DFT results

Q: What does transition-state theory on optB88-vdW//r²SCAN+rVV10 (no better than guessing on published processes) give for the initial uptake of MoOCl4 after the inhibitor bis(dimethylamino)dimethylsilane (100 Pa; a full layer wherever it stays) on bare W(110) versus amorphous SiO2 with 4.1 OH per nm² (precursor at 10 Pa) (remark: r2SCAN+rVV10 missed its lab check on sticking probabilities; first steps on ideal surfaces, not a film's selectivity; one patch of a glass that a learned potential made; the slab has a lower form; this approach missed its lab check on selectivity; uptake on W(110) is rough)?
A: The log10 of the uptake rate ratio of W(110) to SiO2 at 250 °C is 7.9.